At the DLPNO-CCSD(T)/CBS//B3LYP-D4 plus ωB97M-V/SMD solvation level, the aqueous oxidation of the Si-H bond of Si(BH3⁻)(SiH3)(OH)-H (a cluster model of silicon with boron) by H2O2 (one-step oxidation, [etchant] = 1 M, 3 extra explicit H2O) (remark: this method missed its lab check; the change with temperature is unreliable; B3LYP-D4 and ωB97M-V disagree, so the saddle may be misplaced) shows a base-10 logarithm of the per-bond Eyring rate in s⁻¹ at 80 °C and an etchant concentration of 1 mol L⁻¹ of -7.3.
At the CCSD(T)//ωB97X-D3(BJ) level, dissociative electron capture by gaseous WHF to give WH⁻ and atomic fluorine (remark: not checked against measurements) shows a thermodynamic threshold energy at 0 K of 4.58 eV.
At the DD-r²SCAN level, interstitial Ru in monoclinic HfO2 (space group P21/c) (in its lowest form at each charge) (remark: the spin is unsure; not checked against measurements) shows a charge-state transition level (2+/1+) referenced to the VBM of 3.19 eV, a shift per unit pressure of the (+2/+1) defect level measured from the valence band edge, E_T − E_V of 1 meV/GPa and a d(E_C − E_T)/dp, +2/+1 level of 7 meV/GPa.
At the r²SCAN with semicore states level, an In atom (bonded to 6 O at 2.10 to 2.35 Å) (the higher in coupling of 2 such) in a-In–Ga–Zn–O with cation ratio In:Ga:Zn = 5:1:6 (quenched, defect-free, sample ID 2) (remark: such values missed their lab check, which had only other elements; a learned potential made the glass) shows a ¹¹⁵In C_Q of 283 MHz.